Simulation summary

1. Ag2AuVSe4 in P-42m, #111: AM05+U (remark: doubtful: the cell and its end members may not have kept one structure) energy of mixing from Au3VSe4 and Ag3VSe4 in the P-43m structure -0.130 meV/atom